orthorhombic C$_4$H$_{11}$NO$_2$Se (Pmn2$_1$) | HSE06+D3 | volumetric mass density: 1.793 g/cm³ | mean nearest-neighbour distance: 1.187 Å | a-axis lattice constant: 7.787 Å | lattice parameter b: 6.660 Å | cell parameter along the c axis: 6.575 Å | avg. NN distance at the Se site (4 neighbors): 1.757 Å
KRhGeS4 (Imma), on the lattice of AgRhGeS4 | DFT (r2SCAN) | theoretical direct gap E$_g$,dir: 1.600 eV
rhombohedral PAt$_3$ (R-3), in the unit cell of AsAt$_3$ | r2SCAN+D3(BJ) | theoretical energy band gap: 1.64 eV
tetragonal Sn$_2$Si$_5$C (I-4), biaxial ε$_∥$ = +1.2%, (001) plane | hybrid DFT (HSE06) | theoretical direct gap E$_g$,dir: 0.841 eV
monoclinic MgCd$_3$Zn$_2$Se$_6$ (Cm) | PET-OMat-S (machine-learned potential) | Voigt–Reuss–Hill shear modulus: 18.16 GPa | modulus of elasticity (Hill average): 48.28 GPa | ν$_H$: 0.329 | longitudinal acoustic velocity (polycrystalline average): 3.813 km/s | transverse sound velocity v$_t$ of the polycrystalline aggregate: 1.924 km/s | Debye temperature Θ$_D$ from the average sound velocity: 213.4 K
tetragonal GeBr$_4$ (I-42m), 3 GPa | HSE06+D3 (remark: doubtful) | directionally averaged hole effective mass (harmonic mean): 0.854 m0
monoclinic BaSeCl (C2/m) | r2SCAN+rVV10 | theoretical energy band gap: 2.17 eV
tetragonal CeCoSb$_2$ (P4/nmm), +1.6% biaxial (110) strain at constant perpendicular cell length | DFT (r2SCAN) | net magnetization: 0.43 μB per atom
monoclinic ScSb$_3$Se$_4$Te$_2$ (Cm), -1% uniaxial strain parallel to [010] | HSE06+D3 | volume per atom: 29.0 Å3/atom
trigonal PbMn$_2$Cl$_6$ (P-31m) | DD-RSH-CAM | theoretical energy band gap: 5.66 eV
trigonal Nb$_2$Ir$_3$Ru$_3$ (P-3m1) | HSE12s+SOC | theoretical energy band gap: 0.00 eV
hexagonal ZrNbC$_2$ (P-6m2), 5 GPa | HSE12 | density of states within about 0.2 eV of the Fermi energy: 0.362 states/eV per atom | average band velocity magnitude at E$_F$: 6.542 10⁵ m/s
TaV3Cu2 (P1) | DFT (PBEsol) | volume per atom: 13.3 Å3/atom
cubic Na$_3$SbO$_4$ (P-43n) | DFT (r2SCAN) | volumetric mass density: 3.560 g/cm³ | mean nearest-neighbour distance: 2.056 Å | a-axis lattice constant: 6.194 Å | avg. NN distance at the Na site (4 neighbors): 2.328 Å
hexagonal InB$_2$As$_3$ (P6$_3$/m) | DFT (LDA) | density of states within about 0.4 eV of the Fermi energy: 0.158 states/eV per atom
monoclinic BaYLiTe$_3$ (P2$_1$/m) | hybrid DFT (HSE06) | Te-site bond distance averaged over the first neighbor shell: 2.922 Å